When InN (P63mc) is measured, the electron affinity is 5.8 eV (approximate). The (11-20) surface of wurtzite InN [P63mc] (7.2 Å film) was studied in PBE+D3(BJ), where its electron affinity equals 4.81 eV.
The (11-20) face of trigonal GaCaGeH [P3m1] (10.4 Å slab) was studied in PBE0@PBE, where its electron affinity equals 3.07 eV.
Within LDA, a freestanding sheet of Cr4SO3Br4 (remark: doubtful) is found to have an electron affinity of 5.08 eV.
Within r2SCAN+D3(BJ), a sheet of CNH6F [R3m] (1 layer) (remark: doubtful) is found to have an electron affinity of 2.49 eV.
In experiments on MoS2 (P63/mmc), the electron affinity is 4 eV. Within HSE06@PBE, a freestanding sheet of 3R-MoS2 [R3m] (1-layer) is found to have an electron affinity of 3.73 eV.
The (010) face of orthorhombic ordered Sc0.8In0.2N [Immm] (9.0 Å slab) was studied in LDA, where its electron affinity equals 3.57 eV.
Within PBEsol, a (10-10) slab of MgO (thickness: approx. 12 Å) is found to have an electron affinity of 2.19 eV.
The (11-20) face of CuPt-ordered InAs0.5Sb0.5 [R3m] (8.9 Å slab) was studied in HSE06, where its electron affinity equals 3.73 eV.
The (110) face of tetragonal TaGaO4 [I41/amd] (6.8 Å slab) was studied in r2SCAN+D3(BJ)+SOC, where its electron affinity equals 4.23 eV.
Within r2SCAN+D3(BJ), a freestanding sheet of rhombohedral SnCdS2 [R3m] (layer count 2) (remark: doubtful) is found to have an electron affinity of 4.45 eV.
The (110) surface of Cd3SeS2 [Cmc21] (18.8 Å film) was studied in r2SCAN, where its electron affinity equals 4.45 eV.
Within PBE, the (11-20) face of rhombohedral ScLiS2 [R-3m] (7.4 Å slab) is found to have an electron affinity of 3.50 eV.
Within PBEsol+D3(BJ), the (0001) face of hexagonal Si3As3N [P63/m] (5.7 Å slab) is found to have an electron affinity of 4.31 eV.
Within PBEsol+D3, a freestanding sheet of trigonal ordered In0.5Ga0.5S [P-3m1] (layer count 2) is found to have an electron affinity of 4.46 eV.
The (101) face of ThCr2Si2-type Ru2BaAs2 (3.9 Å slab) was studied in r2SCAN, where its electron affinity equals 4.18 eV.
Within PBEsol, the (110) face of tetragonal Sc4YN5 [I4/m] (10.2 Å slab) is found to have an electron affinity of 3.43 eV.
Within HSE06, a freestanding sheet of monoclinic ordered SnS1.75Se0.25 [Pm] (layer count 2) (remark: doubtful) is found to have an electron affinity of 5.14 eV.
Within r2SCAN, the (11-20) face of wurtzite MgTe (11.4 Å slab) is found to have an electron affinity of 2.83 eV.
A freestanding sheet of monoclinic HfSSe [Cm] (layer count 2) was studied in PBE+D3(BJ), where its electron affinity equals 5.07 eV.
The (10-11) surface of T2-MgAl2C2 [P-3m1] (7.9 Å film) was studied in PBE, where its electron affinity equals 2.16 eV.
Within revPBE, the (11-20) surface of MgHgS2 [R3m] (8.3 Å film) is found to have an electron affinity of 4.32 eV.
Within HSE06@PBE, the (010) surface of HfZrO4 [Pmmn] (7.2 Å film) is found to have an electron affinity of 1.62 eV.
A (001) slab of HfO2 (thickness: approx. 8 Å) was studied in HSE06@PBE, where its electron affinity equals 1.68 eV.
Within PBEsol, the (001) face of orthorhombic Sc2YN3 [Immm] (9.8 Å slab) is found to have an electron affinity of 3.52 eV.
The (110) surface of C [Fd-3m] (13.8 Å film, hydrogen-capped) was studied in r2SCAN, where its electron affinity equals 0.59 eV.
The (11-20) surface of B3As2Sb [P3m1] (7.0 Å film) was studied in revTPSS, where its electron affinity equals 4.68 eV.
The (11-20) face of trigonal Zn2MgO3 [P3m1] (9.6 Å slab) was studied in HSE06@PBE, where its electron affinity equals 3.63 eV.
Within PBEsol, the (11-20) face of trigonal ordered Sc0.5Ga0.25Al0.25N [P3m1] (5.0 Å slab) is found to have an electron affinity of 2.70 eV.
Within RPBE, the (110) face of cubic AuRb [Pm-3m] (8.9 Å slab) is found to have an electron affinity of 2.57 eV.
A freestanding sheet of rhombohedral WSSe [R3m] (layer count 4) was studied in LDA (remark: doubtful), where its electron affinity equals 5.74 eV.
Within LDA, the (001) face of orthorhombic CdSbS2Cl [Pnma] (6.4 Å slab) is found to have an electron affinity of 4.55 eV.
Within PBE, the (010) face of monoclinic ordered In0.5Ga0.5P0.5As0.5 [Cm] (4.1 Å slab) is found to have an electron affinity of 3.45 eV.